Calculated properties

Within HSE06, the (110) N3 O2 Zr8 surface (No. 12) (film 5.5 angstroms in thickness) is found to have a calculated band gap Eg of 0.00 eV.
Within TASK, the (010) In3 S2 Se2 surface (No. 12) (film 9.6 angstroms in thickness) is found to have a calculated band gap Eg of 0.00 eV.
A Re(Cd) center in sphalerite-type CdTe (1 in every 16 substituted) was studied in PBEsol, where its ΔE_sub equals 4.61 eV.
Ag1 Mn2 Pd6 (No. 12) was studied in HSE03 (remark: not the ground state), where its calculated band gap Eg equals 0.00 eV.
the (001) Po1 Sr1 surface (No. 225) (film 10.1 angstroms in thickness) was studied in HSE06, where its electron affinity χ equals 2.28 eV.
the (100) O4 Sc1 Ta1 surface (No. 31) (film 3.9 angstroms in thickness) was studied in r2SCAN+rVV10, where its electron affinity χ equals 2.57 eV.
the (11-20) Cs1 F6 I1 surface (No. 148) (film 4.1 angstroms in thickness) was studied in HLE16, where its electron affinity χ equals 5.75 eV.
the (100) Bi4 Ni1 surface (No. 125) (film 6.5 angstroms in thickness) was studied in HSE06, where its calculated band gap Eg equals 0.00 eV.
Within HSE06, an O(F) center (site 3 of 4) in F4 Na1 V1 (No. 14) (1 in every 32 substituted) (remark: doubtful) is found to have a calculated maximum bandgap in the neighbourhood of the Fermi energy of 2.125 eV.
A Ga(Al) center in Al1 Cd1 Sb1 Se1 (No. 160) (6.25% Ga substitution) was studied in HSE06, where its calculated maximum bandgap in the neighbourhood of the Fermi energy equals 1.215 eV and its calculated energy gap between occupied and unoccupied states equals 1.215 eV.
Ge1 Pt1 Ru3 Si3 (No. 99) was studied in PBEsol, where its bulk modulus B0 equals 247 GPa.
Within rVV10, Zr2Mo6S15Cl (P1) is found to have a DOS within ~0.4 eV of EF of 0.281 states/eV per atom.
Within PET-MAD-S 1.6+D3(BJ) (machine-learned potential), ordered Mg0.25Hg0.25Zn0.5Te0.25Se0.75 (No. 1) is found to have a volume of 26.2 Å³ per atom.
Within HSE06, Ba3 O9 Sn1 Ti2 (No. 164) is found to have a calculated maximum bandgap in the neighbourhood of the Fermi energy of 4.029 eV and a calculated energy gap between occupied and unoccupied states of 4.029 eV.
Within HSE06, a Hg(Ga) center (12-fold site) in Ca3 Ga9 Zn2 (No. 12) (1 in every 18 substituted) is found to have a DOS within ~0.4 eV of EF of 0.281 states/eV per atom.
Mg3 Pt1 Si2 Y3 (No. 189) was studied in r2SCAN+SOC, where its volume equals 21.3 Å³ per atom.